{"compound": "Si(100)-2×1 saturated with one NH2 and one H per dimer (NH2 groups aligned on one side of the row)", "system": "band of the wag of NH2 bonded to Si (mixed with the Si-N stretch of NH2 bonded to Si; 3 modes per cell) at the reacting site before the step N-H* + SiMe3(NMe2) → N-SiMe3* + HNMe2, simulation cell of 1.2 nm²", "method": "PBEsol", "remark": "not checked against measurements; less sure, as it couples to atoms that were held", "IR band intensity per simulation cell (electric field along the surface normal) [km/mol]": 160}
{"compound": "α-cristobalite SiO2(101) slab bearing 4.9 single silanols (≡Si-OH) per square nanometer of surface", "system": "band of the rock of CH3 bonded to C (mixed with the wag of CH2 bonded to C and Si; one mode per cell) at the reacting site after the step O-H* + Si(nPr)(OMe)3 → O-Si(nPr)(OMe)2* + MeOH, simulation cell of 1.6 nm²", "method": "r2SCAN+rVV10", "remark": "not checked against measurements; the product may have lower forms", "IR band intensity per simulation cell (electric field along the surface normal) [km/mol]": 1.3}